## Ag2AlBSe4 (space group I-4)
mBEEF results
remark: doubtful: it includes the strain energy of another functional's geometry
formation energy per atom: -0.39 eV per atom

## Ti-Co-Al compound TiCo₆Al₅ (space group Cmmm), (010) facet, film thickness 18.1 Å
HSE06 results
remark: doubtful: it includes the strain energy of another functional's geometry
γ_surf: 2.12 J m-2

## Co-Ni-Ga compound CoNi₂Ga₆ (space group P-3m1), (10-10) facet, film thickness 3.5 Å
r2SCAN results
calculated band gap E_g: 0.00 eV

## L12-ordered CoPt₃, point defect Sn_Co, substitution level 1/8
r2SCAN results
lattice constant a: 3.891 Å
average distance from the impurity site to the 12 nearest atoms: 2.801 Å
relative change in volume per atom: 1.637 %